{"formula": "(0001) surface of osmium strained by +2% and held at 270 °C under a pressure of 10000 Pa", "xc": "RPBE", "remark": "counted from water less hydrogen", "energy of adsorbed O [eV]": -0.20}